We ran RPBE//r2SCAN+rVV10 on (2,4-dimethylpentadienyl)(ethylcyclopentadienyl)ruthenium adsorbed on clean (001) surface of C54-type TiSi₂ (1.57 nm² cell) (remark: not checked against measurements; the adsorbed molecule has a nearly broken bond; the slab has a lower form) and found that its adsorption energy for molecular (undissociated) adsorption, negative if favorable is -0.26 eV.
When tetrakis(dimethylamido)zirconium adsorbed on a full inhibitor layer of aniline (bound by aniline → C6H6N* + ½ H2; 2.7 per nm²), less one molecule per cell, on bare (110) face of tungsten (1.48 nm² cell) is calculated with rev-vdW-DF2//r2SCAN+rVV10 (remark: not checked against measurements; its electronic state is in doubt), the adsorption energy for molecular (undissociated) adsorption, negative if favorable is -0.86 eV.
We ran r2SCAN+rVV10 on bis(ethylcyclopentadienyl)ruthenium adsorbed on a full inhibitor layer of (dimethylamino)dimethyl(octyl)silane (bound by SiMe2(nOct)(NMe2) → SiC12H28N* + ½ H2; 1.3 per nm²) on bare (111) face of copper (1.48 nm² cell) (remark: not checked against measurements) and found that its adsorption energy for molecular (undissociated) adsorption, negative if favorable is -0.75 eV.
We ran optB88-vdW//r2SCAN+rVV10 on (ethylcyclopentadienyl)(pyrrolyl)ruthenium adsorbed on a full inhibitor layer of aniline (bound by aniline → C6H6N* + ½ H2; 4.5 per nm²) on clean (100) surface of TiN (1.78 nm² cell) (remark: not checked against measurements; its electronic state is in doubt) and found that its adsorption energy for molecular (undissociated) adsorption, negative if favorable is -0.76 eV.
We ran r2SCAN+rVV10 on dicarbonyl(cyclopentadienyl)cobalt adsorbed on a full inhibitor layer of (dimethylamino)trimethylsilane (bound by SiMe3(NMe2) → SiC5H14N* + ½ H2; 2.0 per nm²) on bare (0001) face of cobalt (1.47 nm² cell) (remark: not checked against measurements) and found that its adsorption energy for molecular (undissociated) adsorption, negative if favorable is -1.76 eV.
When GaCl3 adsorbed on a full inhibitor layer of aniline (bound by aniline + OH* → C6H6N* + H2O; 4.5 per nm²) on a-Al₂O₃ with a surface OH coverage of 7.2 per nm² (1.11 nm² cell) is calculated with HSE06-D3(BJ)//r2SCAN+rVV10 (remark: not checked against measurements; one patch of a glass that a learned potential made; the slab has a lower form), the adsorption energy for molecular (undissociated) adsorption, negative if favorable is -0.64 eV.
We ran optB88-vdW//r2SCAN+rVV10 on H2 adsorbed on amorphous WO3 with 4.1 OH per nm² (a model of tungsten's native oxide), carrying the product of O-H* + Ru(EtCp)(NC4H4) → O-Ru(EtCp)* + pyrrole (1.46 nm² cell) (remark: not checked against measurements; includes a rearrangement of the surface; one patch of a glass that a learned potential made; the reference surface relaxed to a lower form) and found that its adsorption energy for molecular (undissociated) adsorption, negative if favorable is -0.39 eV.
When MoCl5 adsorbed on clean c-TaN(100), distorted (1.54 nm² cell) is calculated with RPBE//r2SCAN+rVV10 (remark: not checked against measurements; a structure isn't fully relaxed; includes a rearrangement of the surface; its electronic state is in doubt; the ideal slab's distortion is peculiar to this cell), the adsorption energy for molecular (undissociated) adsorption, negative if favorable is -5.55 eV.
We ran HSE06-D3(BJ)//r2SCAN+rVV10 on tris(methylcyclopentadienyl)yttrium adsorbed on a full inhibitor layer of butanethiol (bound by BuSH + OH* → C4H9S* + H2O; 3.3 per nm²) on a-HfO₂ with a surface OH coverage of 6.7 per nm² (1.19 nm² cell) (remark: not checked against measurements; crowded by its periodic images; one patch of a glass that a learned potential made) and found that its adsorption energy for molecular (undissociated) adsorption, negative if favorable is -0.92 eV.
When SiH3Cl adsorbed on (2×1)-reconstructed Si₀.₅Ge₀.₅(100) with each dimer atom capped by one H (1.22 nm² cell) is calculated with optB88-vdW//r2SCAN+rVV10 (remark: not checked against measurements; one random arrangement of the alloy), the adsorption energy for molecular (undissociated) adsorption, negative if favorable is -0.35 eV.
We ran HSE06-D3(BJ)//r2SCAN+rVV10 on H2 adsorbed on β-Si3N4(0001) with 6.0 OH and 6.0 NH per nm², carrying the product of O-H* + Mo(C6H6)2 → O-Mo(C6H6)(C6H6·H)* (1.50 nm² cell) (remark: not checked against measurements; the slab has a lower form) and found that its adsorption energy for molecular (undissociated) adsorption, negative if favorable is -0.10 eV.
When bis(ethylbenzene)molybdenum adsorbed on amorphous Si₂N₂O (1.7 NH₂/nm², 3.4 OH/nm², 3.4 NH/nm²) (1.18 nm² cell) is calculated with rev-vdW-DF2//r2SCAN+rVV10 (remark: not checked against measurements; one patch of a glass that a learned potential made; the slab has a lower form), the adsorption energy for molecular (undissociated) adsorption, negative if favorable is -0.80 eV.